First-principles data

| Crystal | System | Functional | Density of states within about 0.4 eV of the Fermi level [states/eV per atom] | Energy relative to the unstrained cell [meV/atom] | Uniaxial stress, positive in tension [GPa] |
|---|---|---|---|---|---|
| μ-Ta₇Co₆ | uniaxially strained by +1% along [0001] | DFT (r2SCAN) | 0.997 | 1.484 | 3.306 |